Computed values

At the r2SCAN level, AlMg₃Sc₄ (P4/mmm) shows a ΔH_f of -0.2 eV/atom.